DFT results

compound & system & method & remark & result \\
\hline
clean C54-TiSi2(001) slab & Al atom (bonded to 2 C and Cl, and to Si and Ti of the surface) of intact adsorbed AlMe2Cl, areal coverage of 0.64 per square nanometer & r²SCAN ΔSCF on r²SCAN+rVV10 geometries & not checked against measurements; the thin slab distorts; the surface is metastable, as it has a lower form; at best metastable, as a reacted form is lower & Al 2p3/2 CLS (reference: Al bonded to 2 C and Cl in AlMe2Cl gas, WF of the adsorbate-free surface added) -3.30 eV; initial-state part of the Al 2p3/2 shift (relative to Al bonded to 2 C and Cl in gaseous AlMe2Cl, after adding the adsorbate-free surface's work function) -0.38 eV; final-state (screening) part of the Al 2p3/2 shift (relative to Al bonded to 2 C and Cl in gaseous AlMe2Cl, after adding the adsorbate-free surface's work function) -2.92 eV \\
Sb + Pb system (two neutral atoms in free space) & lowest-lying state found, central collision (b = 0), energy in the centre-of-mass frame & scalar-relativistic Hartree-Fock & not checked against measurements & minimum internuclear distance at a collision energy of 300 eV 1.050 angstrom; minimum internuclear distance at a collision energy of 1000 eV 0.784 angstrom; minimum internuclear distance at a collision energy of 3000 eV 0.575 angstrom \\